## gas-phase reaction AuCl(thf) → AuCl + THF, thf: tetrahydrofuran
PBE0-D3(BJ) results
Au-O distance to the leaving ligand in the reactant: 2.099 Å
total Wiberg-Mayer bond order to the leaving ligand: 0.25
relaxed force constant of the bond that breaks: 152 N/m
Bader charge on the leaving ligand in the reactant: 0.14 e
electronic dissociation energy to unrelaxed fragments: 141 kJ/mol